Computed values

We ran DFT (r2SCAN) on HfGe3Si2N8 in R3m, no. 160 (remark: doubtful) and found that its average κ_L at 300 K is 10.62 W/m-K, its lattice thermal conductivity in the c direction at 300 K is 9.906 W/m-K and its direction-averaged lattice contribution to the thermal conductivity at 300 K with every element isotopically pure is 10.78 W/m-K.

When zinc-blende beryllium telluride (-1% uniaxial strain along [001]) is calculated with PET-MAD-S 1.6 (machine-learned potential), the average κ_L at 300 K is 75.99 W/m-K, the κ_ph(300 K) perpendicular to the c axis is 76.50 W/m-K, the lattice thermal conductivity in the c direction at 300 K is 74.95 W/m-K and the direction-averaged lattice contribution to the thermal conductivity at 300 K with every element isotopically pure is 128.7 W/m-K.

We ran PET-OMAD-S (machine-learned potential) on HgCd3Te4 in I-42m, no. 121 and found that its average κ_L at 300 K is 1.891 W/m-K, its κ_ph(300 K) perpendicular to the c axis is 1.913 W/m-K, its lattice thermal conductivity in the c direction at 300 K is 1.848 W/m-K and its direction-averaged lattice contribution to the thermal conductivity at 300 K with every element isotopically pure is 1.901 W/m-K.

We ran PET-OMat-S (machine-learned potential) on InB3N4 in P-43m, no. 215 (at 3 GPa) and found that its average κ_L at 300 K is 9.944 W/m-K and its direction-averaged lattice contribution to the thermal conductivity at 300 K with every element isotopically pure is 10.02 W/m-K.

When CuPt-ordered InAlP2 in R3m, no. 160 (at 6 GPa) is calculated with PET-OMat-S (machine-learned potential), the average κ_L at 300 K is 27.31 W/m-K, the κ_ph(300 K) perpendicular to the c axis is 29.95 W/m-K, the lattice thermal conductivity in the c direction at 300 K is 22.02 W/m-K and the direction-averaged lattice contribution to the thermal conductivity at 300 K with every element isotopically pure is 27.36 W/m-K.

We ran DFT-PBEsol on Ga2SiS in I-42d (remark: doubtful: two programs disagree under PBEsol) and found that its average κ_L at 300 K is 17.21 W/m-K, its κ_ph(300 K) perpendicular to the c axis is 17.72 W/m-K, its lattice thermal conductivity in the c direction at 300 K is 16.17 W/m-K and its direction-averaged lattice contribution to the thermal conductivity at 300 K with every element isotopically pure is 17.54 W/m-K.

When GaAlP2 in P3m1, no. 156 (+2.4% shear strain between [1-100] and [0001]) is calculated with PET-OMAD-S (machine-learned potential), the average κ_L at 300 K is 42.08 W/m-K, the κ_ph(300 K) perpendicular to the c axis is 45.60 W/m-K, the lattice thermal conductivity in the c direction at 300 K is 35.06 W/m-K and the direction-averaged lattice contribution to the thermal conductivity at 300 K with every element isotopically pure is 43.02 W/m-K.

We ran PET-MAD-S 1.6 (machine-learned potential) on lanthana in R-3c, no. 167 and found that its average κ_L at 300 K is 6.089 W/m-K, its κ_ph(300 K) perpendicular to the c axis is 6.607 W/m-K, its lattice thermal conductivity in the c direction at 300 K is 5.054 W/m-K and its direction-averaged lattice contribution to the thermal conductivity at 300 K with every element isotopically pure is 6.090 W/m-K.

When fluorite calcium fluoride (+1% biaxial strain in the (110) plane) is calculated with PET-OMat-S (machine-learned potential), the average κ_L at 300 K is 6.067 W/m-K and the direction-averaged lattice contribution to the thermal conductivity at 300 K with every element isotopically pure is 6.086 W/m-K. When unstrained CaF2 (cubic, Fm-3m) is measured, the thermal conductivity is 9.71 W/(m K) (single crystal, 309 K).

When Mg6TeS5 in P31m, no. 157 is calculated with PET-OMat-S (machine-learned potential), the average κ_L at 300 K is 9.036 W/m-K, the κ_ph(300 K) perpendicular to the c axis is 8.673 W/m-K, the lattice thermal conductivity in the c direction at 300 K is 9.762 W/m-K and the direction-averaged lattice contribution to the thermal conductivity at 300 K with every element isotopically pure is 9.399 W/m-K.

We ran PET-OMAD-S+D3(BJ) (machine-learned potential) on antimony selenoiodide in P3m1, no. 156 and found that its average κ_L at 300 K is 2.420 W/m-K, its κ_ph(300 K) perpendicular to the c axis is 2.965 W/m-K, its lattice thermal conductivity in the c direction at 300 K is 1.330 W/m-K and its direction-averaged lattice contribution to the thermal conductivity at 300 K with every element isotopically pure is 2.435 W/m-K.

We ran PET-OMat-S (machine-learned potential) on YLaO3 in R32, no. 155 and found that its average κ_L at 300 K is 4.756 W/m-K, its κ_ph(300 K) perpendicular to the c axis is 5.138 W/m-K, its lattice thermal conductivity in the c direction at 300 K is 3.990 W/m-K and its direction-averaged lattice contribution to the thermal conductivity at 300 K with every element isotopically pure is 4.756 W/m-K.

When alpha-zirconium nitride chloride in Pmmn, no. 59 is calculated with PET-OMAD-S+D3(BJ) (machine-learned potential), the average κ_L at 300 K is 10.65 W/m-K and the direction-averaged lattice contribution to the thermal conductivity at 300 K with every element isotopically pure is 10.93 W/m-K.

We ran PET-OMat-S (machine-learned potential) on Cd5ZnSe6 in P3m1 and found that its average κ_L at 300 K is 4.817 W/m-K, its κ_ph(300 K) perpendicular to the c axis is 4.469 W/m-K, its lattice thermal conductivity in the c direction at 300 K is 5.514 W/m-K and its direction-averaged lattice contribution to the thermal conductivity at 300 K with every element isotopically pure is 4.903 W/m-K.

We ran DFT-PBEsol on hexagonal lithium peroxide in P63/mmc, no. 194 (remark: doubtful) and found that its average κ_L at 300 K is 6.048 W/m-K, its lattice thermal conductivity in the c direction at 300 K is 4.917 W/m-K and its direction-averaged lattice contribution to the thermal conductivity at 300 K with every element isotopically pure is 6.104 W/m-K.

We ran DFT (r2SCAN) on NaRhS2 in R-3m, no. 166 and found that its average κ_L at 300 K is 9.962 W/m-K, its κ_ph(300 K) perpendicular to the c axis is 13.43 W/m-K, its lattice thermal conductivity in the c direction at 300 K is 3.021 W/m-K and its direction-averaged lattice contribution to the thermal conductivity at 300 K with every element isotopically pure is 9.984 W/m-K.